Hg₂Zn₃S₄Te in R3m, rhombohedral by M08-SO → computed Eg^dir 1.409 eV
Li₂MgCuF₆ in P4/mmm, tetragonal by r2SCAN+D3(BJ) → net magnetic moment μ 0.10 Bohr magnetons per atom
CsCl₃ in R-3m, rhombohedral by PET-OMAD-S (machine-learned potential) → mean atomic volume 46.8 Å3/atom
SnSbO4 in I-4m2 by LAK (remark: doubtful: it includes the strain energy of another functional's geometry) → heat of formation -1.61 eV per atom
TiCoCuZn in F-43m by PET-OMat-S (machine-learned potential) → vL (polycrystal) 5.045 km/s, vt (polycrystal) 2.195 km/s, elastic-constant Debye temperature TD 314.4 K
CH4N2O in P21212, at 0.5 GPa by TASK (remark: doubtful) → conduction-band effective mass 3.73 m_0
Ga3Al2P4Sb in Imm2, +1.5% biaxial strain in the (001) plane by evGW0@PBEsol → computed VBM–CBM gap 1.44 eV
Mn₄FePd₃ in Pmmm, orthorhombic, in the Mn₄FeNi₃ lattice by BEEF-vdW → computed VBM–CBM gap 0.00 eV
Ba3Ag3Cd2GaGe6 in F222 by r2SCAN → crystal density 6.888 g/cm³, average nearest-neighbor distance 2.810 Å, a 6.538 Å, lattice parameter b 11.03 Å, unit-cell edge length c 19.60 Å, ⟨d⟩ from the Ga site to its 4 NNs 2.675 Å
C₁₆H₆Cl₂N₄ in P2₁/c, monoclinic, at a pressure of 2 GPa by r2SCAN+D3(BJ) → hole effective mass (harmonic mean over directions) 2.188 m_0
VMoNi₈ in Pmmm, orthorhombic by PBEsol → heat of formation -0.08 eV per atom
FeTe3 in P21/m by M06-SX → computed VBM–CBM gap 0.00 eV
MgAg2GeSe4 in Ama2 by HSE06 → E_onset (α = 10 μm⁻¹) 2.401 eV, reflectance (589 nm) 22.08 %, real refractive index (589 nm) 2.755, imaginary part of the refractive index at 589 nm 0.207, real refractive index (193 nm) 2.378, imaginary part of the refractive index at 193 nm 1.484
Sr₄CaO₅ in I4/m, tetragonal by PBEsol+D3 → heat of formation -3.17 eV per atom
Pb₂Mg₂SSe₃ in P4mm, tetragonal, biaxially strained by +3% in the (110) plane by LDA → mean atomic volume 24.7 Å3/atom
Pd₂AuMg in P4₂/mmc, tetragonal by PBEsol → mean atomic volume 15.6 Å3/atom
H₄FeO₂Cl₂ in C2/m, monoclinic, +3% uniaxial strain parallel to [001] by r2SCAN (remark: doubtful: the cells may be in different spin or electronic states, so their differences needn't come from the stated change) → mean transverse strain ε_trans -1.405 %
Co₃Ni₂ in P4/mmm, tetragonal, (110) plane strained biaxially by +2.25%, remaining dimensions unchanged by HSE06 → mean density of states in a window of roughly ±0.2 eV centred on EF 0.440 states/eV per atom, spin polarization around the Fermi energy -51.30 %, largest local magnetic moment (spin contribution) 2.151 Bohr magnetons
SnSi₇ in R-3m, rhombohedral by PBEsol → mean density of states in a window of roughly ±0.4 eV centred on EF 0.176 states/eV per atom
Sn₅Ge₄Si₇ in Pm, monoclinic by PET-MAD-S 1.6 (machine-learned potential) → heat of formation 0.15 eV per atom
PbNbNO₂ in P4/mmm, tetragonal by PBEsol → mean atomic volume 13.2 Å3/atom
TaSn₂S₃Se₃ in P3m1, trigonal, in the TaPt₂S₃Se₃ lattice by LDA → mean density of states in a window of roughly ±0.2 eV centred on EF 0.234 states/eV per atom
Ba2CuF6 in I4/mmm by OFR2 → heat of formation -3.15 eV per atom
SnGe₃Si₆ in Imm2, orthorhombic, sheared by +0.75% between the [001] and [010] axes by HSE06 → average nearest-neighbor distance 2.405 Å, minimum distance from Ge to its nearest neighbors 2.399 Å, distance from Ge to its farthest first-shell neighbor 2.580 Å